scalar-relativistic MP2 run on isolated Ba⁰–Hg⁰ atom pair, lowest electronic state found, classical scattering, repulsive part of the potential, vs. center-of-mass energy (remark: not checked against measurements; less sure, as one determinant describes the pair poorly) finished: momentum-transfer cross section at 1000 eV = 2.34 Å², momentum-transfer cross section at 3000 eV = 1.31 Å²
scalar-relativistic ωB97M-V run on isolated Ti⁰–Sn⁰ atom pair, lowest electronic state found, classical scattering, repulsive part of the potential, vs. center-of-mass energy (remark: not checked against measurements) finished: momentum-transfer cross section at 100 eV = 4.60 Å², momentum-transfer cross section at 300 eV = 2.76 Å², momentum-transfer cross section at 1000 eV = 1.43 Å², momentum-transfer cross section at 3000 eV = 0.735 Å²